| formula | symmetry | system | functional | remark | E_surf [J m-2] |
|---|---|---|---|---|---|
| Pt2NiAl4 | R-3m | (10-10) surface, 3.6 Å film | LDA | doubtful: it includes the strain energy of another functional's geometry | 2.12 |
| HfAuN | R-3m | (11-20) face, 10.5 Å thick | HSE06 | doubtful: it includes the strain energy of another functional's geometry | 1.41 |
| BiInSe3 | Pnma | (010) face, 4.1 Å thick | r2SCAN | - | 0.20 |
| ordered LaTe0.75S0.25 | R-3m | (11-20) face, 4.4 Å thick | r2SCAN | - | 0.79 |
| Ta3Mo5 | I4/mmm | (100) face, 11.2 Å thick | SevenNet-0 (machine-learned potential) | - | 2.46 |
| RbAgI2 | I-4m2 | (100) surface, 9.0 Å film | r2SCAN | - | 0.16 |
| Cu8P | I4/mmm | (100) face, 7.6 Å thick | SevenNet-0 (machine-learned potential) | - | 1.31 |
| Ta2Co6B | Fm-3m | (111) face, 16.9 Å thick | PBEsol | - | 2.91 |
| Sc2FeSi2 | C2/m | (010) face, 7.9 Å thick | r2SCAN | - | 1.94 |
| Mg2Y3In | P4/mmm | (110) face, 8.0 Å thick | AM05 | doubtful: it includes the strain energy of another functional's geometry | 1.11 |
| Ru2CoAl3 | P4/mmm | (101) face, 11.1 Å thick | PBEsol | - | 2.79 |
| Y2Ni2Ga | Immm | (100) face, 6.2 Å thick | vdW-DF-cx | doubtful: it includes the strain energy of another functional's geometry | 1.80 |
| hexagonal ScRuSi | - | (10-10) face, 11.9 Å thick | PET-MAD-S 1.6 (machine-learned potential) | - | 2.29 |
| KTlCl4 | I41/a | (001) face, 11.3 Å thick | LDA | doubtful: it includes the strain energy of another functional's geometry | 0.15 |
| SrScAgSeTe2 | Cmcm | (010) face, 14.1 Å thick | HSE06 | - | 0.58 |
| Bi2SSe2 | Pnma | (010) face, 6.1 Å thick | PET-MAD-S 1.6 (machine-learned potential) | - | 0.40 |
| SrCu3Ge2 | C2/m | (100) face, 14.2 Å thick | MACE-MPA-0 (machine-learned potential) | - | 0.86 |
| β-SrHN | - | (010) face, 7.8 Å thick | HSE12 | doubtful: it includes the strain energy of another functional's geometry | 0.69 |
| K2NaZnF6 | Fm-3m | (110) face, 5.9 Å thick | LDA | - | 0.56 |
| CsPdBr3 | C2/c | (110) surface, 19.0 Å film | HSE06 | doubtful: it includes the strain energy of another functional's geometry | 0.09 |
| SrIr4In6 | I-42m | (001) face, 5.0 Å thick | MS0 | doubtful: it includes the strain energy of another functional's geometry | 1.47 |
| ordered Na0.8Li0.2I | Immm | (100) face, 8.9 Å thick | BEEF-vdW | doubtful: it includes the strain energy of another functional's geometry | 0.23 |
| CaHgO2 | P63/mmc | (11-20) face, 8.9 Å thick | PBEsol | - | 0.62 |
| TiTaCo2 | P4/mmm | (110) face, 6.0 Å thick | MS0 | doubtful: it includes the strain energy of another functional's geometry | 2.52 |
| Sc2Rh4ZnSn | R-3m | (10-10) surface, 6.4 Å film | vdW-DF | doubtful: it includes the strain energy of another functional's geometry | 1.73 |
| Cu2AlBS4 | I-4 | (100) face, 12.7 Å thick | r²SCAN+rVV10 | doubtful: the cells may differ in a second way, such as a distortion that only some of them made, so their differences needn't come from the stated change | 1.34 |
| Pd4Au3Sn | I4/mmm | (100) surface, 8.4 Å film | PET-OMAD-S (machine-learned potential) | - | 1.36 |
| MgZn2Te3 | Cc | (010) surface, 6.6 Å film | PET-OMat-S (machine-learned potential) | - | 0.29 |
| CaMg2Zn9 | C2/m | (100) face, 12.7 Å thick | optB88-vdW | doubtful: it includes the strain energy of another functional's geometry | 1.34 |
| Ti6CuGa2 | P-62m | (10-10) surface, 6.3 Å film | PET-MAD-S 1.6 (machine-learned potential) | - | 2.21 |
| Rh7Co2 | P-31m | (0001) face, 12.8 Å thick | r2SCAN | not the ground state | 1.75 |
| YB2C2 | I4/mcm | (101) face, 10.6 Å thick | optB86b-vdW | doubtful: it includes the strain energy of another functional's geometry | 1.95 |